DFT results

- MoNiSi2 (space group Pmn21, no. 31): DFT-PBE volumetric mass density 6.819 g/cc, mean nearest-neighbor separation 2.384 Å, lattice parameter along the a axis 4.162 Å, b 5.186 Å, cell length c 4.757 Å, mean Mo-site bond distance (CN = 11) 2.680 Å
- HfMoSi2C4 (space group P3m1, no. 156), -2% biaxial strain in the (0001) plane: PET-OMat-S (machine-learned potential) energy difference ΔE with respect to the unstrained lattice 11.74 meV atom⁻¹, average in-plane stress (σxx + σyy)/2 (tensile > 0) -7.717 GPa
- PtNi3Al4 (space group Cmmm): SevenNet-0 (machine-learned potential) ΔHf -0.7 eV atom⁻¹
- FeBi2S4 (space group Pnma), at 3 GPa: HSEsol (remark: doubtful) calculated direct gap Eg,dir 1.548 eV
- L12 LaPb3: DFT-PBEsol density of states N(E) averaged over approximately EF ± 0.2 eV 0.664 states/eV per atom
- HfSn3Te8 (space group R-3m, no. 166): WC ΔHf -0.3 eV atom⁻¹
- Hf2Ti2CN3 (space group Pmm2, no. 25), -1.5% biaxial strain in the (010) plane: DFT-PBE d_max from C to its first coordination shell 2.243 Å, strain perpendicular to the (010) plane 0.721 %
- WGeSi (space group Amm2, no. 38), +1% uniaxial strain along [010]: DFT (r2SCAN) lattice parameter along the a axis 9.246 Å, b 4.671 Å, cell length c 7.971 Å, volumetric mass density 10.98 g/cc, mean nearest-neighbor separation 2.612 Å, shortest bond length from Ge to its first coordination sphere 2.597 Å
- Hf3Al3C5 (space group P63/mmc, no. 194), +2% biaxial strain in the (0001) plane, other dimensions held: rSCAN density of states N(E) averaged over approximately EF ± 0.4 eV 0.080 states/eV per atom
- SnSiC2 (space group P3m1, no. 156): revPBE average electron effective mass 0.41 m₀
- In2GaAlSe6 (space group R3, no. 146): DFT-PBEsol volume 23 Å³/atom
- MnFeC2O6 (space group R-3, no. 148): r²SCAN+rVV10 magnetic moment 0.1 μB per atom